According to vdW-DF-cx, CrSe2 (space group P-3m1) has a largest local moment of 2.08 μB, a saturation magnetization of 0.00 T, a magnitude of the spin polarisation of the Fermi-level density of states of 0.00 % and a magnetic energy difference ΔE = E_other − EFM (lowest-energy other order) of -11 meV per magnetic atom.